| Formula | Symmetry | System | Functional | Remark | Result |
|---|---|---|---|---|---|
| WMoN₂ | P3m1 | P3m1 configuration, 12% heteroatomic pairs | PET-OMat-S (machine-learned potential) | - | mean atomic volume 10 A^3/atom |
| AgCu3O2 | Cmce | -1% biaxial strain in the (001) plane | DFT (LDA) | doubtful | average in-plane normal stress (+ tensile, − compressive) -0.456 GPa |
| CaLa₂FeO₆ | R3̄ | same cell size and shape as SrLa₂FeO₆ | DFT (LDA) | - | total magnetic moment per atom 0.2 μ_B/atom |
| BaCaHf₂O₆ | P4/mmm | - | DFT (LDA) | doubtful | direction-averaged hole mass mh (harmonic mean) 1.216 m0 |
| Li₂WFe₃O₈ | Cc | - | PBE+U | - | largest on-site spin moment 4.270 Bohr magnetons |
| Pt₆AgIn | P4/mmm | -1% (110) biaxial strain | DFT (r2SCAN) | - | lattice parameter a 4.014 Å; cell parameter along the c axis 7.871 Å; ρ 18.24 g/cm³; average nearest-neighbor distance 2.805 Å; shortest Ag nearest-neighbour distance 2.805 Å; longest Ag–neighbour distance in the first coordination sphere 2.872 Å |
| CsRbCrF₆ | Cmcm | - | PBE+U | - | total magnetic moment per atom 0.2 μ_B/atom |
| ZrRuGe₂Si₂ | C2 | uniaxially strained by -3% along [010] | DFT (PBEsol) | - | longest Zr–neighbour distance in the first coordination sphere 2.775 Å; ⟨ε⊥⟩ 0.913 % |